Simulation summary

## Hf3Cr2C2N3 in R3m
r²SCAN results
remark: doubtful: it includes the strain energy of another functional's geometry
E_form: -1.14 eV atom⁻¹

## silver zinc tin sulfide (Ag2ZnSnS4) in P-42c
r²SCAN results
E_form: -0.49 eV atom⁻¹